Calculated properties

amorphous In-Ga-Zn oxide (In:Ga:Zn = 5:1:6), Zn atom (bonded to 3 O; to 4 O without the defect; 2.88 Å from the defect) at an O vacancy (charge +2; the missing O was bonded to 1 In and 3 Zn; nearest metals Zn at 2.2 Å, In at 2.3 Å, Zn at 2.3 Å, Zn at 2.9 Å and Zn at 3.7 Å) / HSE06 on r²SCAN geometries (remark: such values missed their lab check; a learned potential made the glass; includes a lasting rearrangement of the glass) / ⁶⁷Zn quadrupolar coupling constant C_Q 56.1 MHz
amorphous Ga-Zn oxide (Ga:Zn = 1:2), Zn atom (bonded to 5 O at 1.96 to 2.19 Å), defect-free, quenched sample 3 / DFT (r2SCAN) (remark: such values missed their lab check; a learned potential made the glass) / ⁶⁷Zn quadrupolar coupling constant C_Q 12.1 MHz / EFG asymmetry parameter η 0.68